Calculated properties

Compound  System  Functional  Remark  Result
θ-copper dialuminide  Pd atom occupying a Cu lattice site  PBEsol  not checked against measurements  minimum principal component of the elastic dipole tensor (positive = expansive) 2.7 eV; intermediate principal elastic dipole component (sign convention: positive = expansive) 2.7 eV; largest eigenvalue of the defect force-dipole tensor (positive when the defect expands the lattice) 4.0 eV
free pair of neutral manganese and rubidium atoms  lowest electronic state found, relative to the separate atoms  scalar-relativistic ωB97M-V  not checked against measurements  interatomic potential at 0.6 Å 868.7 eV; interatomic potential at 0.7 Å 515.1 eV; interatomic potential at 0.8 Å 308.4 eV; interatomic potential at 0.9 Å 187.1 eV; interatomic potential at 1 Å 119.4 eV; interatomic potential at 1.1 Å 76.97 eV
amorphous Al2O3 with 7.2 F per nm²  surface F atom (bonded to Al; accepting an H bond from O; 0.4 Å above the adsorbate-free surface's top heavy atom) beside intact adsorbed H2O, coverage 0.90 per nm²  r2SCAN on r2SCAN+rVV10 geometries  one small patch, and a learned potential made the glass; the surface is metastable, as it has a lower form; a bond of the surface opens  ground-state partial charge on F from Bader analysis -0.85 e; Q_Bader of F (final state, incl. core-hole charge) 0.00 e
SiOCH model surface of methylated a-SiO2 (2.8 Si-CH3/nm², 1.4 OH/nm²)  reaction O-H* + MoOCl4 → O-MoOCl3* + HCl, 1.45 nm² cell  optB88-vdW//r2SCAN+rVV10  not checked against measurements; one patch of a glass that a learned potential made; the slab may have a lower form  reaction energy from the separated reactants to the adsorbed products -0.59 eV; reaction energy from the separated reactants to the separated products -0.36 eV; gaseous product desorption energy 0.22 eV